Simulation summary

Crystal; Symmetry; Method; Remark; B_0 [GPa]; experimental value
Y4SeS2; R-3m; r2SCAN+rVV10; -; 79; -
MgAgCl3; P-31m; PET-OMAD-S (machine-learned potential); -; 22; -
In6N4PAs; P3m1; r²SCAN; -; 98; -
Ti2FeCoSb2; R3m; SevenNet-0 (machine-learned potential); -; 118; -
TaLi3Se4; I-42m; GGA-PBEsol; -; 26; -
CuPd2Ta; I4/mmm; HISS; -; 221; -
InAg2AuSc4; R-3m; PET-OMAD-S (machine-learned potential); -; 88; -
Mg2HgSnSe4; Pmm2; GGA-PBEsol; -; 62; -
Ag2Co2Ca3SrN2; Fmmm; SevenNet-0 (machine-learned potential); -; 65; -
CoMoWTi; Imm2; r²SCAN; -; 216; -
AlInO3; R3c; GGA-PBEsol; -; 181; -
MoNi2Ga; P4/mmm; r²SCAN; -; 215; -
Sn2Al6Mn; P-62m; MACE-MPA-0 (machine-learned potential); -; 63; -
ordered Ta2.5Nb1.5N3; C2/m; r²SCAN; -; 319; -
IrNiCu5; Cm; PET-OMat-S (machine-learned potential); -; 175; -
MgHfN2; P3m1; HSE; -; 185; -
Zn2Pt4Sc3; C2/m; GGA-PBEsol; -; 135; -
Pd2Ge; I4/mmm; r²SCAN; -; 153; -
cubic molybdenum monocarbide; -; r²SCAN; -; 347; -
ordered ScGa0.5Al1.5; R-3m; GGA-PBEsol; -; 93; -
CuPtW2Nb4; R-3m; r²SCAN; -; 221; -
BiAsS4; I-4; GGA-PBEsol; doubtful: the cell is unstable against strain in DFT; 31; -
cubic CaSiO3 perovskite; Pm-3m; WC; -; 231; bulk modulus 246 GPa (perovskite, from high-pressure compression data, K0' = 4, not quenchable)
PdVSi; Pnma; GGA-PBEsol; -; 184; -
CrRh; Amm2; GGA-PBEsol; -; 283; -
Y2ScInAs4; I-4m2; PET-MAD-S 1.6 (machine-learned potential); -; 74; -
ZnCd5S2Te4; Cm; Stillinger-Weber (force field); -; 51; -
C20F18; C2; rVV10; -; 14; -
Zn4AuHf; P6/mmm; MACE-MPA-0 (machine-learned potential); -; 100; -
Al2Ga3P2Sb3; I-4m2; r²SCAN; -; 66; -
KSbI4; C2/m; rev-vdW-DF2; -; 12; -
Cu3PSe4; I-42m; vdW-DF3-opt1; -; 74; -